Calculated properties

Crystal & System & Functional & Remark & Result \\
\hline
clean Si(001)-(2×1) modelled with a four-dimer supercell & reaction PH3(g) → PH2* + H* (dissociative adsorption) at the two atoms of one dimer (bare Si and bare Si), 1.18 nm² slab cell & r²SCAN+rVV10 & not checked against measurements & pre-reaction adsorption energy, negative when bound -1.29 eV; reaction energy relative to the separated reactants -2.39 eV \\
amorphous SiO2 with 4.1 OH per nm² & reaction O-H* + SiMe3(OEt) → O-SiMe2(OEt)* + CH4 (first ligand exchange), 1.45 nm² cell & r²SCAN+rVV10 & not checked against measurements; one patch of a glass that a learned potential made & pre-reaction adsorption energy, negative when bound -1.06 eV; reaction energy from separated reactants to separated products -1.68 eV; reaction energy from separated reactants to separated products, best site found -2.19 eV; energy of reaction from isolated reactants to adsorbed products, before any product desorbs -1.82 eV; energy cost of desorbing the gaseous product from the surface 0.14 eV \\
Si₀.₅Ge₀.₅(100)-2×1 capped with one H per dimer atom & etch step (*Ge)(*GeH)(*Si)SiH + HCl(g) → (*Ge)(*GeH)(*Si)SiCl + H2(g) (HCl replacing H), one Si at the site coordinated before the step to H at 1.49 Å, Si at 2.36 Å and Ge at 2.40 and 2.45 Å, 1.22 nm² simulation cell & ωB97M-V//r²SCAN+rVV10 & not checked against measurements; one random arrangement of the alloy & binding energy of the reactant on the surface before reaction (negative if bound) -0.18 eV; reaction energy from the separated reactants to the separated products -0.81 eV; energy of reaction from the isolated reactants to the adsorbed products, without desorption -0.86 eV; desorption energy of the gaseous reaction product 0.05 eV \\